Σ3 (22-1)/(001)[1-10] asymmetric tilt grain boundary in fcc Cu, extension normal to the interface at 0 K, in-plane cell vectors frozen, 42-site bicrystal, minimum width 2.5 Å, interfaces 13 Å apart, 450 eV kinetic energy cutoff, strain relative to the solute-free bicrystal length, tensile stress positive / r²SCAN (remark: not fully relaxed) / σ$_{nn}$(ε = 19.5%): 14.7 GPa / σ$_{nn}$(ε = 21%): 14.7 GPa
Zr substituting for Ni at the Σ5 (210)[001] symmetric tilt grain boundary in CsCl-type NiAl, 0.37 nm² of GB area per Zr atom, stretched perpendicular to the GB plane at 0 K, in-plane lattice parameters fixed, bicrystal of 88 sites, 5.7 Å minimum width, GBs 14 Å apart, strain measured from the undoped bicrystal length, tension taken as positive / r²SCAN / σ$_{nn}$(ε = 0%): -7.4 GPa / σ$_{nn}$(ε = 3%): -0.5 GPa / σ$_{nn}$(ε = 6%): 4.5 GPa / σ$_{nn}$(ε = 9%): 9.1 GPa
the Σ3 (111)[1-10] symmetric tilt grain boundary in fcc Ag, pulled along its normal at 0 K with the lateral lattice held, 12-site bicrystal 2.9 Å across at its narrowest with boundaries 14 Å apart, 450 eV cutoff, strain counted from the clean bicrystal's length, tension positive / r²SCAN (remark: not fully relaxed) / σ$_{nn}$(ε = 18.75%): 9.1 GPa / σ$_{nn}$(ε = 19.5%): 8.2 GPa / σ$_{nn}$(ε = 24%): 8.9 GPa
perfect crystal of hcp Ru, uniaxial extension normal to (11$\bar{2}$1), 0 K, transverse dimensions held constant, no shearing, minimal periodic cell forbids slip, + = tension / GGA-PBEsol / σ$_{nn}$(ε = 18%): 49.7 GPa / σ$_{nn}$(ε = 21%): 50.0 GPa / σ$_{nn}$(ε = 21.75%): 49.8 GPa / σ$_{nn}$(ε = 22.5%): 49.6 GPa / σ$_{nn}$(ε = 24%): 48.9 GPa / σ$_{nn}$(ε = 27%): 47.1 GPa